Computed values

Si(110)/SiO2 interface (model A, ε = +3.2%) with Si hopping via O-Si⁴⁺-O around site 8 (θ(Si-O-Si) = 129°, 153°); PET-MAD (a learned potential); energy change in the hop -0.550 eV; migration barrier 0.42 eV
B atom diffusing along Si⁰–Si²⁺–O at the interface of SiO2 with (001)-oriented Si (model A, entry no. 34, Si–Si length 2.38 Å, Si–O–Si angle 142°); HSE06 (CP2K, on relaxed structures, arrangements: 3, mesh: 1, relaxer: hse06); energy change in the hop -0.160 eV